A surface Ru atom (bonded to 12 Ru; 3.0 Å below the surface's top heavy atom; one of 8 alike) of adsorbate-free Ru(101̄0) was studied in r2SCAN+rVV10, where its shortest bond length Ru-Ru equals 2.63 Å and its longest bond length Ru-Ru equals 2.72 Å.